DFT results

1. pyrochlore Dy2V2O7: HSE06 (remark: 4f levels left out) calculated Eg^dir 2.32 eV
2. HfTaGe in Pnma: r²SCAN occupation n_4p per Ge atom 3.1, occupied Ge 4p band center relative to the Fermi level -3.28 eV
3. Hf4Ir5Zn in P4/mmm: r²SCAN ⟨V_Bader⟩(Hf) 12.0 Å³, ⟨V_Bader⟩(Ir) 21.6 Å³, ⟨V_Bader⟩(Zn) 11.2 Å³
4. ZrPdAuAl in P63mc: r²SCAN occupation n_4d per Zr atom 2.9, occupied Zr 4d band center relative to the Fermi level -2.69 eV, occupation n_4d per Pd atom 9.2, occupied Pd 4d band center relative to the Fermi level -3.95 eV, occupation n_5d per Au atom 9.5, occupied Au 5d band center relative to the Fermi level -5.85 eV
5. Fe4Rh in C2/m: r²SCAN shortest Fe–Fe distance 2.45 Å, NN Fe–Rh separation 2.53 Å
6. HfTiBi4 in I422: r2SCAN+rVV10 imaginary dielectric function ε2 (interband only) at 0.5 eV 61, imaginary dielectric function ε2 (interband only) at 0.75 eV 45, imaginary dielectric function ε2 (interband only) at 1 eV 41, imaginary dielectric function ε2 (interband only) at 1.25 eV 38, imaginary dielectric function ε2 (interband only) at 1.5 eV 31, imaginary dielectric function ε2 (interband only) at 2 eV 31
7. CaPdAuGa2 in P4/nmm: r²SCAN E_f -0.71 eV atom⁻¹
8. LaCeAg2Sb4 in P4mm: r2SCAN+rVV10 magnetic moment on the cerium atom 0.87 μB
9. LiTb2FeO6 in R-3: HSE06 (remark: 4f moments left out) maximum magnitude of the atomic-sphere moment μ(Fe) 2.66 μB
10. TlCaVBr6 in C2/c: r2SCAN+U+rVV10 calculated Eg^dir 1.16 eV, calculated fundamental gap including spin–orbit effects 1.03 eV
11. Sc2MgPt4Al in P4/mmm: r²SCAN shear modulus μ 47.1 GPa, Young's modulus 129 GPa, transverse contraction ratio 0.36, D_calc 11.8 g/cc, B 158 GPa, universal anisotropy 2.9
12. ScHfCu10 in Pmmm: r²SCAN ρλ figure of merit along the worst transport axis 12.5 ×10⁻¹⁶ Ω m²